Calculated properties

| formula | space group | functional | ΔE (vs. Pca21 phase) [meV/atom] |
|---|---|---|---|
| cobalt sulfarsenide | P2$_{1}$3 | PBEsol | 2.55 |